When HF2⁻-mediated Si–N bond breaking with NH4⁺ participation in the SiCN model compound Si(CH3)(OH)2-NHSiH3 in water (3 further explicit waters, etchant at 1 mol/L, its parts already together, associative path) is calculated with r2SCAN-D4/SMD//B3LYP-D4 (remark: this method missed its lab check; in ωB97M-V/SMD it lies below a neighboring minimum, so is no barrier from that side), the Gibbs energy of the third transition state relative to the separated reactants (Si-N breaks, 25 °C) is 9.1 kJ/mol.
We ran PBE0-D3(BJ)/SMD//B3LYP-D4 on Ga–As bond cleavage in Ga(OH)2(H2O)-AsH2 (a cluster model of GaAs) by H3PO4 in aqueous solution (6 further explicit waters, etchant at 1 mol/L, a path on which the metal first binds the new group) (remark: this method missed its lab check; in ωB97M-V/SMD it lies below a neighboring minimum, so is no barrier from that side; the vibrations don't confirm a saddle; includes the metal's uptake of water; the metal may hold too few waters) and found that its Gibbs energy of the third transition state relative to the separated reactants (Ga-As breaks, 25 °C) is 1.9 kJ/mol.
When the aqueous oxidation of the Ge-Ge bond of Ge(OH)2-Ge on an edge of a ten-atom cage cut from germanium and capped with H, as on a (100) face (a cluster model of germanium) by peracetic acid (3 further explicit waters, etchant at 1 mol/L, multistep oxidation) is calculated with ωB97M-V/C-PCM//B3LYP-D4 (remark: this method missed its lab check; probably too high, as this functional overestimates saddles with a long O-O bond), the Gibbs energy of the third transition state relative to the separated reactants (2 Ge-O bonds form, Ge-Ge breaks and O-O breaks, 25 °C) is 114.0 kJ/mol.
We ran r2SCAN-D4/SMD//B3LYP-D4 on W–O bond cleavage in WO2(OH)-OWO2OH (a cluster model of WO3) by H3PO4 in aqueous solution (no further explicit waters, etchant at 1 mol/L, a path on which the metal first binds the new group) (remark: this method missed its lab check; in ωB97M-V/SMD it lies below a neighboring minimum, so is no barrier from that side; includes the metal's uptake of water; the metal may hold too few waters; forms with a further bridge, which can be much lower, were left out) and found that its Gibbs energy of the third transition state relative to the separated reactants (W-O breaks, 25 °C) is -3.6 kJ/mol.
We ran ωB97M-V/SMD//B3LYP-D4 on aqueous oxalic acid attack breaking the Sn-O bond of Sn(OH)3-OSn(OH)3 (SnO2 cluster model) (3 further explicit waters, etchant at 1 mol/L, a path on which the metal first binds the new group) (remark: this method missed its lab check; no saddle was found, so a constrained structure stands in for it; includes the metal's uptake of water; the metal may hold too few waters; forms with a further bridge, which can be much lower, were left out) and found that its Gibbs energy of the third transition state relative to the separated reactants (Sn-O breaks, 25 °C) is -99.6 kJ/mol.
When Si–O bond scission in SiF3-OSi(OH)3, a molecular model of SiO2, via acidic hydrolysis with H3O⁺ in water (2 further explicit waters, etchant at 1 mol/L, associative path) is calculated with r2SCAN-D4/SMD//B3LYP-D4 (remark: this method missed its lab check; in ωB97M-V/SMD it lies below a neighboring minimum, so is no barrier from that side; probably too high, as the hydronium must stay beside the bond), the Gibbs energy of the third transition state relative to the separated reactants (H transfer, 25 °C) is 52.3 kJ/mol and the Gibbs energy of the fourth transition state relative to the separated reactants (H transfer, 25 °C) is 57.3 kJ/mol.
When the breaking of the Si-O bond in a cluster model of SiO2, Si(OSiH3)F2-OSiH3, on reaction with HF2⁻ in the aqueous phase (no further explicit waters, etchant at 1 mol/L, associative path) is calculated with DLPNO-CCSD(T)/CBS//B3LYP-D4 plus ωB97M-V/SMD solvation (remark: this method missed its lab check; with so few waters the separated reactants lie too high, so the etchant seems too reactive), the Gibbs energy of the third transition state relative to the separated reactants (Si-O breaks, 25 °C) is -9.0 kJ/mol and the Gibbs energy of the product complex relative to the separated reactants (25 °C) is -31.8 kJ/mol.
When OH⁻-induced Ge–O bond breaking in the oxidized-SiGe model compound Ge(OH)2F-OSiH3 in water (3 further explicit waters, etchant at 1 mol/L, associative path) is calculated with ωB97M-V/C-PCM//B3LYP-D4 (remark: this method missed its lab check; in ωB97M-V/SMD it lies below a neighboring minimum, so is no barrier from that side), the Gibbs energy of the third transition state relative to the separated reactants (2 H transfers, 25 °C) is -12.4 kJ/mol.
We ran LC-ωPBE-D3(BJ)/SMD//B3LYP-D4 on the aqueous Ge–Si oxidation reaction between H2O2 and the Ge(SiH3)2(OH)–SiH3 molecular cluster model of SiGe (3 further explicit waters, etchant at 1 mol/L, multistep oxidation) (remark: this method missed its lab check; no saddle was found, so a constrained structure stands in for it) and found that its Gibbs energy of the third transition state relative to the separated reactants (Ge-Si breaks, 25 °C) is 85.3 kJ/mol.
We ran ωB97M-V/C-PCM//B3LYP-D4 on the aqueous cleavage of the Si-Si bond of SiH(OH)2-SiH3 (a cluster model of silicon) by HF with H3O⁺ (3 further explicit waters, etchant at 1 mol/L, its parts already together, associative path) (remark: this method missed its lab check; in ωB97M-V/SMD it lies below a neighboring minimum, so is no barrier from that side) and found that its Gibbs energy of the third transition state relative to the separated reactants (3 H transfers, 25 °C) is 82.5 kJ/mol.
We ran PBE0-D3(BJ)/SMD//B3LYP-D4 on the aqueous cleavage of the Ti-N bond of Ti(OH)3-NHTi(OH)3 (a cluster model of the oxidised surface of a nitride of Ti) by HF2⁻ with NH4⁺ (3 further explicit waters, etchant at 1 mol/L, its parts already together, a path on which the metal first binds the new group) (remark: this method missed its lab check; no saddle was found, so a constrained structure stands in for it; includes the metal's uptake of water; the metal may hold too few waters; forms with a further bridge, which can be much lower, were left out) and found that its Gibbs energy of the third transition state relative to the separated reactants (Ti-N breaks, 25 °C) is -48.3 kJ/mol.
When the aqueous cleavage of the Ga-As bond of Ga(OH)2(H2O)-AsH2 (a cluster model of GaAs) by HF (no further explicit waters, etchant at 1 mol/L, a path on which the metal first binds the new group) is calculated with DLPNO-CCSD(T)/CBS//B3LYP-D4 plus ωB97M-V/SMD solvation (remark: this method missed its lab check; in ωB97M-V/SMD it lies below a neighboring minimum, so is no barrier from that side; the vibrations don't confirm a saddle; includes the metal's uptake of water; the metal may hold too few waters), the Gibbs energy of the third transition state relative to the separated reactants (Ga-As breaks, 25 °C) is -8.8 kJ/mol.
When Si–N bond scission by aqueous HF/HCl in the SiN_x model cluster Si(NHSiH3)(NH2)2-NH2 (3 further explicit waters, etchant at 1 mol/L, its parts already together, associative path) is calculated with ωB97M-V/SMD//B3LYP-D4 (remark: this method missed its lab check), the Gibbs energy of the third transition state relative to the separated reactants (2 H transfers, 25 °C) is -75.4 kJ/mol, the Gibbs energy of the fifth intermediate relative to the separated reactants (adduct, 25 °C) is -90.7 kJ/mol, the Gibbs energy of the fourth transition state relative to the separated reactants (Si-F forms, 25 °C) is -73.9 kJ/mol, the Gibbs energy of the sixth intermediate relative to the separated reactants (adduct, 25 °C) is -157.7 kJ/mol, the Gibbs energy of the fifth transition state relative to the separated reactants (Si-N breaks, 25 °C) is -127.4 kJ/mol and the Gibbs energy of the product complex relative to the separated reactants (25 °C) is -155.7 kJ/mol.
When the breaking of the Si-N bond in a cluster model of SiCN, SiF3-NHSi(CH3)3, on reaction with OH⁻ in the aqueous phase (3 further explicit waters, etchant at 1 mol/L, associative path) is calculated with ωB97M-V/SMD//B3LYP-D4 (remark: this method missed its lab check; in ωB97M-V/SMD it lies below a neighboring minimum, so is no barrier from that side), the Gibbs energy of the third transition state relative to the separated reactants (H transfer, 25 °C) is -22.9 kJ/mol.
We ran PBE0-D3(BJ)/SMD//B3LYP-D4 on Si–N bond cleavage by HF2⁻ at SiF2-NH in the SiF2NH(SiH2NH)3 ring (silicon nitride cluster model) in aqueous solution (3 further explicit waters, etchant at 1 mol/L, associative path) (remark: this method missed its lab check) and found that its Gibbs energy of the third transition state relative to the separated reactants (Si-O forms, 25 °C) is 36.6 kJ/mol, its Gibbs energy of the fourth intermediate relative to the separated reactants (adduct, 25 °C) is 18.6 kJ/mol, its Gibbs energy of the fourth transition state relative to the separated reactants (Si-N breaks and H transfer, 25 °C) is 29.3 kJ/mol and its Gibbs energy of the product complex relative to the separated reactants (25 °C) is -50.3 kJ/mol.
We ran ωB97M-V/SMD//B3LYP-D4 on the aqueous oxidation of the Ga-P bond of Ga(OH)2(H2O)-PH2 (a cluster model of GaP) by H2O2 (3 further explicit waters, etchant at 1 mol/L, multistep oxidation) (remark: this method missed its lab check; probably too high, as this functional overestimates saddles with a long O-O bond; includes the metal's uptake of water; the metal may hold too few waters) and found that its Gibbs energy of the third transition state relative to the separated reactants (P-O forms, Ga-P breaks, O-O breaks and H transfer, 25 °C) is 96.0 kJ/mol.
When Ge–Ge bond scission by HF2⁻ in water for the germanium model cluster Ge(GeH3)(OH)2–GeH3 (6 further explicit waters, etchant at 1 mol/L, associative path) is calculated with ωB97M-V/C-PCM//B3LYP-D4 (remark: this method missed its lab check; in ωB97M-V/SMD it lies below a neighboring minimum, so is no barrier from that side), the Gibbs energy of the third transition state relative to the separated reactants (H transfer, 25 °C) is 108.3 kJ/mol.
We ran ωB97M-V/C-PCM//B3LYP-D4 on the aqueous cleavage of the Si-Si bond of Si(OH)-Si at a corner of a ten-atom cage cut from silicon and capped with H, as on a (111) face (a cluster model of silicon) by water (helped by H3PO4) (3 further explicit waters, etchant at 1 mol/L, associative path) (remark: this method missed its lab check; in ωB97M-V/SMD it lies below a neighboring minimum, so is no barrier from that side) and found that its Gibbs energy of the third transition state relative to the separated reactants (2 H transfers, 25 °C) is 101.9 kJ/mol.
We ran ωB97M-V/C-PCM//B3LYP-D4 on the aqueous cleavage of the Si-O bond of SiF3-OSiH3 (a cluster model of SiO2) by OH⁻ (4 further explicit waters, etchant at 1 mol/L, associative path) (remark: this method missed its lab check; in ωB97M-V/SMD it lies below a neighboring minimum, so is no barrier from that side) and found that its Gibbs energy of the third transition state relative to the separated reactants (2 H transfers, 25 °C) is -16.9 kJ/mol and its Gibbs energy of the fourth transition state relative to the separated reactants (H transfer, 25 °C) is -23.9 kJ/mol.
When the breaking of the Si–O bond of Si(OH)2–O by HF accompanied by HCl in aqueous solution, in the Si(OH)2O(SiH2O)2 ring representing strained SiO2 (3 further explicit waters, etchant at 1 mol/L, its parts already together, associative path) is calculated with LC-ωPBE-D3(BJ)/SMD//B3LYP-D4 (remark: this method missed its lab check; in ωB97M-V/SMD it lies below a neighboring minimum, so is no barrier from that side), the Gibbs energy of the third transition state relative to the separated reactants (Si-O breaks and H transfer, 25 °C) is 39.8 kJ/mol.
When Ge–O bond cleavage in Ge(OH)3-OGe(OH)3 (a cluster model of GeO2) by H3PO4 in aqueous solution (6 further explicit waters, etchant at 1 mol/L, associative path) is calculated with LC-ωPBE-D3(BJ)/SMD//B3LYP-D4 (remark: this method missed its lab check; no saddle was found, so a constrained structure stands in for it), the Gibbs energy of the third transition state relative to the separated reactants (Ge-O breaks, 25 °C) is 33.7 kJ/mol.
When Si–N bond cleavage in SiF3-NHBH2 (a cluster model of SiBN) by HF in aqueous solution (3 further explicit waters, etchant at 1 mol/L, associative path) is calculated with DLPNO-CCSD(T)/CBS//B3LYP-D4 plus ωB97M-V/SMD solvation (remark: this method missed its lab check; in ωB97M-V/SMD it lies below a neighboring minimum, so is no barrier from that side), the Gibbs energy of the third transition state relative to the separated reactants (Si-N breaks, 25 °C) is 16.9 kJ/mol.
When Si–N bond scission by aqueous HF/HCl in the SiN_x model cluster Si(NH2)F2-NHSiH3 (3 further explicit waters, etchant at 1 mol/L, its parts already together, associative path) is calculated with ωB97M-V/C-PCM//B3LYP-D4 (remark: this method missed its lab check; in ωB97M-V/SMD it lies below a neighboring minimum, so is no barrier from that side), the Gibbs energy of the third transition state relative to the separated reactants (Si-O forms, 25 °C) is -56.4 kJ/mol.
When the aqueous cleavage of the Si-Si bond of SiF3-Si(OH)3 (a cluster model of silicon) by HF (3 further explicit waters, etchant at 1 mol/L, associative path) is calculated with r2SCAN-D4/SMD//B3LYP-D4 (remark: this method missed its lab check; in ωB97M-V/SMD it lies below a neighboring minimum, so is no barrier from that side), the Gibbs energy of the third transition state relative to the separated reactants (H transfer, 25 °C) is 58.8 kJ/mol.